## Zn4O3S (space group I-42m, No. 121)
r²SCAN results
calculated largest energy gap near the Fermi level: 1.324 eV
calculated energy gap between occupied and unoccupied states: 1.324 eV

## Zn5CdMgO7 (space group R3m, No. 160)
HSE results
calculated largest energy gap near the Fermi level: 1.996 eV
calculated energy gap between occupied and unoccupied states: 1.996 eV

## Zn3K2O4 (space group C2/c, No. 15), neutral hydrogen interstitial, 36-atom host supercell
HSE results
calculated largest energy gap near the Fermi level: 2.837 eV
calculated energy gap between occupied and unoccupied states: 0.000 eV

## TiBaS4 (space group C2/c, No. 15)
r²SCAN0 results
calculated largest energy gap near the Fermi level: 3.239 eV
calculated energy gap between occupied and unoccupied states: 3.239 eV

## Ga3AlPAs3 (space group Pmm2), neutral P-on-Al antisite, 32-atom cell
HSE results
calculated largest energy gap near the Fermi level: 0.685 eV
calculated energy gap between occupied and unoccupied states: 0.685 eV

## CaH2PbO2Br2 (space group Cm, No. 8), sulfur substituting for oxygen (3-fold site), 1 out of 8
HSE results
remark: doubtful: it relaxed to a cell whose proportions differ from the given one's by over 8%
calculated largest energy gap near the Fermi level: 3.939 eV
calculated energy gap between occupied and unoccupied states: 3.939 eV

## VTaO4 (space group C2/m)
HSE results
calculated largest energy gap near the Fermi level: 2.912 eV
calculated energy gap between occupied and unoccupied states: 2.912 eV
maximum site-projected spin moment: 1.585 μ_B

## Pb4S3Se (space group Fmm2), neutral S-on-Pb antisite (next to 5 S and 1 Se), 32-atom cell
HSE results
calculated largest energy gap near the Fermi level: 0.486 eV
calculated energy gap between occupied and unoccupied states: 0.146 eV
total spin magnetic moment of the cell: 2 μ_B
maximum site-projected spin moment: 0.606 μ_B

## Nb3Sb2Te5 (space group I-43m), Sn substituting for Sb, 1 in 8
B3LYP results
calculated largest energy gap near the Fermi level: 0.963 eV
calculated energy gap between occupied and unoccupied states: 0.000 eV
total spin magnetic moment of the cell: 1 μ_B
maximum site-projected spin moment: 0.188 μ_B

## Cs4Au2AsSb (space group Amm2), Se substituting for Sb, 1 in 4
HSE results
calculated largest energy gap near the Fermi level: 1.417 eV
calculated energy gap between occupied and unoccupied states: 0.000 eV

## AlV2Nb (space group Fm-3m, No. 225), tungsten substituting for niobium, 1 out of 8
HSE results
remark: doubtful
calculated largest energy gap near the Fermi level: 0.858 eV
calculated energy gap between occupied and unoccupied states: 0.000 eV

## SnSiGe2 (space group P1), neutral Sn-on-Si antisite (site 4 of 4), 32-atom cell
HSE results
calculated largest energy gap near the Fermi level: 0.651 eV
calculated energy gap between occupied and unoccupied states: 0.651 eV

## B-Nb2O5 (space group C2/c), Zr substituting for Nb, 1 in 8
r²SCAN results
calculated largest energy gap near the Fermi level: 2.624 eV
calculated energy gap between occupied and unoccupied states: 0.572 eV
experiment: undoped Nb2O5 (amorphous): band gap 3.4 eV

## TiSiC2 (space group P-4m2, No. 115)
r²SCAN+rVV10 results
calculated largest energy gap near the Fermi level: 0.805 eV
calculated energy gap between occupied and unoccupied states: 0.805 eV

## Al2Ga3InN6 (space group C222, No. 21), germanium substituting for aluminum, 1 out of 4
TASK results
calculated largest energy gap near the Fermi level: 2.429 eV
calculated energy gap between occupied and unoccupied states: 0.000 eV

## CuAgCs2Br6 (space group I4/mmm, No. 139), barium substituting for cesium, 12.5% Ba doping
HSE results
remark: doubtful: the k-mesh, or the interpolation on it, may be too coarse
calculated largest energy gap near the Fermi level: 1.835 eV

## AlIn3Sb4 (space group Amm2, No. 38)
DD-RSH-CAM results
calculated largest energy gap near the Fermi level: 0.563 eV
calculated energy gap between occupied and unoccupied states: 0.563 eV

## Al3In5P8 (space group Cm, No. 8), arsenic substituting for phosphorus (site 1 of 8), 1 out of 16
HSE results
calculated largest energy gap near the Fermi level: 2.017 eV
calculated energy gap between occupied and unoccupied states: 2.017 eV

## Zr6O11 (space group Pmm2, No. 25), niobium substituting for zirconium (site 3 of 6), 16.7% Nb doping
HSE results
calculated largest energy gap near the Fermi level: 2.747 eV
calculated energy gap between occupied and unoccupied states: 0.332 eV
total spin magnetic moment of the cell: 1 μ_B
maximum site-projected spin moment: 0.607 μ_B

## BiAgCs2Br6 (space group I4/mmm, No. 139), tellurium substituting for bromine, 1 out of 18
HSE results
calculated largest energy gap near the Fermi level: 0.936 eV
total spin magnetic moment of the cell: 0.981 μ_B
maximum site-projected spin moment: 0.408 μ_B
experiment: undoped BiAgCs2Br6 (double perovskite, Fm-3m): band gap 2.19 eV

## Al3Ga2In2P7 (space group R3m, No. 160)
mBEEF results
calculated largest energy gap near the Fermi level: 1.592 eV
calculated energy gap between occupied and unoccupied states: 1.592 eV

## MoCuO4-III, arsenic substituting for copper, 1 out of 4
HSE results
remark: not the ground state; doubtful
calculated largest energy gap near the Fermi level: 0.476 eV

## K2NiF4-type Ca2SiO4 (space group I4/mmm)
GGA-PBEsol results
calculated largest energy gap near the Fermi level: 4.297 eV
calculated energy gap between occupied and unoccupied states: 4.297 eV

## GdTlSe2 (space group R-3m)
OFR2 results
calculated largest energy gap near the Fermi level: 0.642 eV
calculated energy gap between occupied and unoccupied states: 0.642 eV

## chalcopyrite AlCuS2
RS-DDH results
calculated largest energy gap near the Fermi level: 3.164 eV
calculated energy gap between occupied and unoccupied states: 3.164 eV
experiment: band gap 3.5 eV (chalcopyrite)

## Ga2HgSe3Te (space group P1, No. 1), lithium substituting for mercury, 1 out of 5
HSE results
remark: doubtful: a missing or small moment may come from starting with too little spin, or none
calculated largest energy gap near the Fermi level: 1.723 eV
calculated energy gap between occupied and unoccupied states: 0.000 eV

## FeSeS (space group P21/c, No. 14), chlorine substituting for sulfur, 1 out of 8
SCAN+rVV10 results
calculated largest energy gap near the Fermi level: 0.553 eV
calculated energy gap between occupied and unoccupied states: 0.000 eV

## Ge2Sb4S3Te5 (space group Cm), neutral Te vacancy (site 4 of 5), 42-atom cell
CAM-B3LYP+SOC results
calculated largest energy gap near the Fermi level: 1.194 eV
calculated energy gap between occupied and unoccupied states: 1.194 eV

## Sr3Bi2 (space group R-3c), neutral Bi vacancy, 30-atom cell
DSH results
calculated largest energy gap near the Fermi level: 0.570 eV
calculated energy gap between occupied and unoccupied states: 0.000 eV
total spin magnetic moment of the cell: 1 μ_B
maximum site-projected spin moment: 0.031 μ_B

## GaInO3 II, tungsten substituting for indium, 1 out of 8
GGA-PBEsol results
remark: doubtful: the moment doesn't fit the electron count, so bands are partly filled on this k-mesh
calculated largest energy gap near the Fermi level: 1.562 eV
calculated energy gap between occupied and unoccupied states: 0.000 eV
experiment: undoped GaInO3 (β-Ga2O3 type, C2/m): band gap 3.3 eV (approximate)

## WMoSTe3 (space group P3m1), neutral S-on-Te antisite (site 6 of 6), 48-atom cell
PBE0 results
calculated largest energy gap near the Fermi level: 1.115 eV
calculated energy gap between occupied and unoccupied states: 1.115 eV

## Al2ScYN4 (space group C2/m, No. 12), neutral vacancy on the nitrogen sublattice (next to 3 Al, 2 Sc and 1 Y), 32-atom host supercell
HSE results
calculated largest energy gap near the Fermi level: 0.838 eV
calculated energy gap between occupied and unoccupied states: 0.000 eV